Calculated properties

When diffusion of Co along the Σ9 (114)[1-10] symmetric tilt grain boundary of fcc Cu is calculated with r²SCAN (remark: this method missed its lab check), the activation energy for diffusion along [1-10] (including any defect formation energy) is 1.49 eV, the activation energy for diffusion along [22-1] (including any defect formation energy) is 1.59 eV, the activation energy in the easiest direction minus the bulk value is -0.49 eV and the Qgb,min − Q_bulk + E_seg is -0.50 eV.
When Mo diffusion along the [1-100] symmetric tilt boundary with a (11-23) boundary plane in hcp Ru is calculated with RPBE (remark: the same calculation in r2SCAN missed its lab check), the activation energy for diffusion along [1-100] (including any defect formation energy) is 2.49 eV and the activation energy for diffusion along [11-2-2] (including any defect formation energy) is 2.74 eV.